DFT results

r2SCAN predicts that Ge1 O4 Si1 in Cmmm (external pressure of 8 GPa) (remark: without LO-TO splitting) has an ω_max(Γ) of 941 cm^-1.

PBEsol predicts that Sc3Cu2Zn in P4/mmm (+0.5% uniaxial strain along [110]) has an average volume per atom of 17.0 Å^3/atom.

OFR2 gives Ag1 Ni1 Ti2 in Fm3̄m an average volume per atom of 15.0 Å^3/atom.

r2SCAN+D3(BJ)+SOC gives Mo1 N2 V1 in Amm2 an average volume per atom of 9.2 Å^3/atom.

PET-OMAD-S (machine-learned potential) gives Ag1 W1 in P4/nmm an enthalpy of formation of 0.46 eV per atom.

PBEsol gives Bi1 Pt1 Te1 in Pmn2₁ (uniaxial strain ∥ [001]: +0.8%) a density of states N(E) averaged over approximately EF ± 0.2 eV of 0.524 states/eV per atom, an elastic strain energy of 0.503 meV atom⁻¹ and a σ_uniaxial (tensile > 0) of 0.745 GPa.

r2SCAN gives Cu1 Ir1 La1 in Imma a density of states N(E) averaged over approximately EF ± 0.2 eV of 0.454 states/eV per atom, an intraband plasma frequency ωp (isotropic average) of 3.263 eV and a mean ρ0 × λ over crystal directions of 20.11 10⁻¹⁶ Ω m².

r2SCAN predicts that rock-salt YN in Fm3̄m (shear strain of +1.2% between the [001] and [110] directions) has an elastic strain energy of 0.867 meV atom⁻¹ and a τ of 1.579 GPa.

r2SCAN predicts that Cu1 K1 Na4 O2 Se1 in P4/mmm (remark: without LO-TO splitting) has an ω_max(Γ) of 661 cm^-1.

GFN1-xTB (tight binding) predicts that 2H-NbSe₂ in P6₃/mmc (+4.5% (0001) biaxial strain, out-of-plane dimension fixed) has a lowest q = 0 optical phonon frequency ν_opt (minus sign if imaginary) of -45.54 cm^-1.

PBEsol+D3(BJ) predicts that In2Al4P3Sb3 in P3m1 (remark: doubtful: it includes the strain energy of another functional's geometry) has an enthalpy of formation of -0.12 eV per atom.

HISS gives CaPtGeSi2 in I4mm a lowest q = 0 optical phonon frequency ν_opt (minus sign if imaginary) of 107.8 cm^-1.